Computed values

crystal	symmetry	case	theory	remark	result
zinc-blende gallium monoarsenide	F4̄3m, no. 216	Ta_Ga, most favourable atomic arrangement for each defect charge	DD-r2SCAN	-	isotropic principal value of the elastic dipole (positive if it expands the crystal) (charge +2, Fermi level at the valence band top) 5.7 eV
ZnTe	F-43m	Sb on Zn's site, in its lowest form at each charge	DD-r2SCAN	not checked against measurements	isotropic principal value of the elastic dipole (positive if it expands the crystal) (charge +2, Fermi level at the valence band top) 9.9 eV
zinc-blende gallium(III) antimonide	F4̄3m, no. 216	Sb_Ga, most favourable atomic arrangement for each defect charge	DFT-r2SCAN	not checked against measurements	isotropic principal value of the elastic dipole (positive if it expands the crystal) (charge 0) 8.5 eV
zinc-blende cadmium(II) telluride	-	V_Cd, most favourable atomic arrangement for each defect charge	DFT-r2SCAN	not checked against measurements	isotropic principal value of the elastic dipole (positive if it expands the crystal) (charge -2, Fermi level at the valence band top) -7.8 eV
zinc-blende indium monophosphide	-	Caᵢ, lowest-energy structure on the migration pathway	DFT-HSE06	a rival form or path lies close; the same calculation in r2SCAN missed its lab check	isotropic principal value of the elastic dipole (positive if it expands the crystal) (charge +2, Fermi level at the valence band top) 12.8 eV
c-boron monoarsenide	-	Ti_B, most favourable atomic arrangement for each defect charge	DD-r2SCAN	not checked against measurements	isotropic principal value of the elastic dipole (positive if it expands the crystal) (charge -1, Fermi level at the valence band top) 18.8 eV
zinc-blende gallium monophosphide	-	As_Ga, most favourable atomic arrangement for each defect charge	DFT-r2SCAN	not checked against measurements	isotropic principal value of the elastic dipole (positive if it expands the crystal) (charge +1, Fermi level at the valence band top) 3.7 eV
rock-salt TiC	Fm-3m	Li on Ti's site	RPBE	not checked against measurements	isotropic principal value of the elastic dipole (positive if it expands the crystal) 1.4 eV